intermetallic Li5URh6 [Cmmm] was studied in r²SCAN, where its CIELAB lightness L* equals 81, its redness (a*) equals 1, its b* (CIELAB color) equals 2 and its C* equals 3. Within r²SCAN, IrPdSb4 (iridium palladium antimonide) [P21/c] is found to have a CIELAB lightness L* of 80, a redness (a*) of -1, a b* (CIELAB color) of 2 and a C* of 3. Within r²SCAN, Sc3AgC (scandium silver carbide) [R-3c] is found to have a CIELAB lightness L* of 74, a redness (a*) of -5, a b* (CIELAB color) of 0.00 and a C* of 5. Within r²SCAN, intermetallic LaMg9Ni3 [C2/m] is found to have a CIELAB lightness L* of 84, a redness (a*) of -3, a b* (CIELAB color) of 2 and a C* of 4. intermetallic TaVMoRu [P4mm] was studied in r²SCAN, where its CIELAB lightness L* equals 83, its redness (a*) equals 0.00, its b* (CIELAB color) equals 2 and its C* equals 2. Within r²SCAN, intermetallic GdZn [Pm-3m] is found to have a CIELAB lightness L* of 79, a redness (a*) of -3, a b* (CIELAB color) of 5 and a C* of 6. Within r²SCAN, intermetallic La3Ni4Zn2 [C2/m] is found to have a CIELAB lightness L* of 79, a redness (a*) of 0.00, a b* (CIELAB color) of 0.00 and a C* of 1. BaCaCuTe3 [Cmcm] was studied in r2SCAN+rVV10, where its CIELAB lightness L* equals 48, its redness (a*) equals -4, its b* (CIELAB color) equals -11 and its C* equals 12. La2IrPdP2 (lanthanum iridium palladium phosphide) [P-6m2] was studied in r²SCAN, where its CIELAB lightness L* equals 65, its redness (a*) equals 13, its b* (CIELAB color) equals -4 and its C* equals 14. Within r²SCAN, ScZn11Ga [C2/m] is found to have a CIELAB lightness L* of 86, a redness (a*) of -1, a b* (CIELAB color) of -1 and a C* of 2. intermetallic SrMg2In [P4/nmm] was studied in r²SCAN, where its CIELAB lightness L* equals 87, its redness (a*) equals -6, its b* (CIELAB color) equals 2 and its C* equals 6. CuGe2As3 [Imm2] was studied in r²SCAN, where its CIELAB lightness L* equals 71, its redness (a*) equals -1, its b* (CIELAB color) equals -3 and its C* equals 3. intermetallic BaSrPtAg [F-43m] was studied in r²SCAN, where its CIELAB lightness L* equals 75, its redness (a*) equals 2, its b* (CIELAB color) equals -1 and its C* equals 3. CaLaIrGe2 (calcium lanthanum iridium germanide) [C2/m] was studied in r²SCAN, where its CIELAB lightness L* equals 73, its redness (a*) equals -1, its b* (CIELAB color) equals 1 and its C* equals 1. Within r²SCAN, intermetallic RhPdCuAl [F-43m] is found to have a CIELAB lightness L* of 79, a redness (a*) of -2, a b* (CIELAB color) of 2 and a C* of 2. Within r²SCAN, Sr3InTi2O9 (strontium indium titanium oxide) [P-3m1] is found to have a CIELAB lightness L* of 40, a redness (a*) of -2, a b* (CIELAB color) of -6 and a C* of 6.